Si(100)-(2×1) slab fully Cl-capped at the dimers, one Cl per dimer atom, etch step (*Si)SiCl3 + HCl(g) → *SiH + SiCl4(g) (HCl breaking the last Si-Si back bond; once the site has reacted with 2 Cl2), A = 1.18 nm² per surface cell / RPBE//r2SCAN+rVV10 (remark: not checked against measurements; includes the strain of a crowded layer) / E<sub>ads</sub> before reaction (negative = bound): 0.05 eV / E<sub>rxn</sub>, isolated reactants to isolated products: -4.33 eV
OH-terminated α-cristobalite SiO<sub>2</sub>(101), 4.9 single SiOH/nm², reaction O-Zr(C5H5)(NMe2)2* + H2O → O-Zr(C5H5)(NMe2)(OH)* + HNMe2 (co-reactant's ligand exchange; following O-H* + ZrCp(NMe2)3 → O-Zr(C5H5)(NMe2)2* + HNMe2; the grafted Zr is bonded to one O of the surface), lateral cell area of 1.63 nm² / RPBE//r2SCAN+rVV10 (remark: not checked against measurements) / E<sub>ads</sub> before reaction (negative = bound): -0.28 eV / energy of reaction between isolated reactants and isolated products: -0.93 eV / pre-desorption reaction energy, from separated reactants to adsorbed products: -0.30 eV / product desorption energy: -0.63 eV